Simulation summary

Crystal	Space group	System	Functional	Remark	Result
zinc-blende Si₀.₅Ge₀.₅	-	nearest-neighbor Hᵢ–Ga_Si pair, atomically ordered alloy, global-minimum geometry for each charge state q	DFT-r2SCAN	not checked against measurements	relaxation volume ΔV_rel of the 0 charge state 12.5 Å^3; biaxial strain coefficient of the defect formation energy ((001) plane, tensile positive), lowest value over all orientations, charge state 0 -86 meV/%; biaxial strain coefficient of the defect formation energy ((001) plane, tensile positive), highest value over all orientations, charge state 0 -86 meV/%; rate of change of the formation energy with uniaxial-stress tensile strain along [110], q = 0, lowest value over orientations -52 meV/%; maximum ∂E_form/∂ε over orientations, uniaxial tension along [110] with lateral relaxation, charge state 0 -31 meV/%
(223)[11̄0] Σ17 STGB in CsCl-structured RuAl	-	-	DFT-PBEsol	not checked against measurements	W_sep 4.51 J m-2
α-cristobalite SiO₂(101) with 4.9 Q³ silanols/nm²	-	surface O atom (bonded to H and Si, and to Hf of the adsorbate; level with the adsorbate-free surface's top heavy atom) beside the adsorbed product of the step O-HfCl3* + glycol → O-HfCl2(OCH2CH2OH)* + HCl (earlier: HfCl4 binds at O-H and loses Cl as HCl), at a coverage of 0.61/nm²	r2SCAN+rVV10	the product may have lower forms	internuclear distance of the oxygen-hydrogen bond 0.97 Å; internuclear distance of the oxygen-silicon bond 1.68 Å; r(O_surf–Hf_ads) 2.35 Å
adsorbate-free monoclinic HfO₂(1̄11)	-	band of the Si-O stretch of O bonded to two Hf and Si (mixed with the skeletal bend at Si bonded to three C and O; one mode per cell) at the reacting site after the step SiMe3(NMe2) → SiMe3* + NMe2*, A_cell = 1.3 nm²	rev-vdW-DF2	such values missed their lab check in r2SCAN+rVV10; the product may have lower forms	vibrational frequency in the harmonic approximation 866 cm^-1
InGaZnO₄	P2/m, No. 10	nearest-neighbor V_In–Li_Zn pair, cation-ordered structure, In site coordinated by 6 O, average distance 2.19 Å, total magnetic moment 3 μB for q = +1 and 2 μB for q = 0	HISS	the same atoms are lower as another defect; such values missed their lab check	FWHM at 0 K of the luminescence from electron capture by a centre of charge +1 0.56 eV
zinc-blende AlAs	F4̄3m, No. 216	point defect P_As, zero net charge	DFT-r2SCAN	-	P self-force constant (same in all directions) 11.4 eV/Å²
gas-phase ligand exchange NbH3Cp2 + SiH3N(CH3)2 → NbH2(N(CH3)2)Cp2 + SiH4	-	-	PBE0-D3(BJ)//ωB97X-D3(BJ)	not checked against measurements	reaction enthalpy ΔH_r (298 K) 75.9 kJ mol⁻¹
bixbyite In₂O₃	Ia3̄, No. 206	point defect Ti_In, In site with C2 symmetry, charge state +1, free-carrier scattering neglected, defect concentration 1 × 10²⁰ cm⁻³	r2SCAN + T-matrix and Boltzmann transport	this method missed its lab check on dopants that give free carriers; the defect's scattering is probably a little low	reduction in lattice thermal conductivity at room temperature 5.9 %; 300 K thermal resistivity rise due to defects 4.7 m K/kW